{"formula": "Cu2MoCl6", "case": "neutral Cl-site vacancy in a sheet, 36-atom supercell, referenced to the pure elements", "xc": "HSE06", "remark": "doubtful: it includes the strain energy of another functional's geometry", "energy of formation [eV]": 1.43}
{"formula": "L12 Mn3Sb", "sg": "Pm-3m", "case": "(111) surface, 6.5 Å film", "xc": "HSE06", "average DOS within approximately ±0.2 eV of the Fermi level [states/eV per atom]": 0.390, "spin polarization near EF [%]": -33.90, "max. atomic spin moment ms [μ_B]": 4.141}
{"formula": "sodalite-type Ca4Al6O13", "case": "Y replacing Ca, substitution level 1/8", "xc": "PET-OMat-S (machine-learned potential)", "substitution energy E_sub [eV]": -0.27}
{"formula": "trigonal BaHfAs2O8", "sg": "P-3, #147", "case": "Bi replacing As, substitution level 1/6", "xc": "DD-RSH-CAM", "calculated gap between the highest occupied and lowest unoccupied levels [eV]": 5.684}